Within PET-OMAD-S (machine-learned potential), ZrTa4C5 (space group R-3m, no. 166) (remark: without LO-TO splitting) is found to have a highest zone-center phonon frequency of 691 cm⁻¹.
TaWTe4 (space group P-6m2, no. 187) was studied in rev-vdW-DF2, where its volume equals 26.2 Å³ per atom.
SbNbSe4 (space group P-6m2, no. 187) was studied in DFT (LDA), where its volume equals 22.4 Å³ per atom.
Within r2SCAN0, tetragonal hafnium oxide is found to have a calculated band gap of 7.44 eV. In experiments on HfO2 (phase not stated), the band gap is 5.8 eV (approximate).
TiSiC2 (space group P3m1, no. 156) was studied in DFT-PBEsol, where its hole mass (harmonic mean over directions) equals 0.589 m_e.
Within DFT-PBE, Ag2Cu7Sn2Bi (space group P3m1, no. 156) is found to have a lattice constant a of 4.511 Å, a lattice constant c of 11.15 Å, a density of 9.354 g/cm³ and a mean distance to the nearest neighbour of 2.689 Å.
Within HSE06@PBE, a sheet of ordered Zn0.5Hg0.5Br2 (biaxially strained in plane by +3.6%) is found to have an ionization potential of 7.70 eV.
ordered SnS0.75Se0.25 (space group R-3m, no. 166) was studied in DFT-PBEsol, where its density equals 5.546 g/cm³, its mean distance to the nearest neighbour equals 2.887 Å, its lattice constant a equals 4.099 Å, its lattice constant c equals 40.12 Å and its mean distance from the Sn site to its 6 nearest neighbours equals 2.898 Å.
bcc Fe (space group Im-3m) was studied in RPBE, where its net magnetic moment equals 2.24 μB per atom. Experimentally, Fe (Im-3m) has a saturation moment per atom of 2.22 μB (ground state).
Al3PAs2 (space group P3m1, no. 156) was studied in DFT-PBEsol, where its lowest optical phonon at the zone centre (negative if imaginary) equals 47.96 cm⁻¹ and its mean electronic relative permittivity equals 9.122.
Mn3ZnC (space group Pm-3m) (no spin) was studied in DFT-PBE (remark: doubtful: it includes the strain energy of another functional's geometry), where its energy relative to the ferromagnetic start equals 219.3 meV per Mn atom.
MnNiTe2 (space group P-3m1, no. 164) was studied in DFT-PBEsol, where its formation energy equals -0.13 eV per atom.
Within PBE0, ordered In0.5Ga0.5Te (space group I222, no. 23) (remark: doubtful: the step to a band edge, which was taken from another method's bands, may not hold here) is found to have a calculated smallest direct gap of 1.194 eV.
Within GLLB-SC, SnGe2N4 (space group Imma, no. 74) is found to have a calculated band gap of 1.24 eV.
A sheet of GeS was studied in DFT-r2SCAN, where its electron affinity equals 3.30 eV.
Within DFT-PBE, CuSnO2 (space group P4mm, no. 99) (remark: doubtful) is found to have a density of states within about 0.2 eV of the Fermi level of 0.406 states/eV per atom and a mean Fermi velocity of 3.472 10⁵ m/s.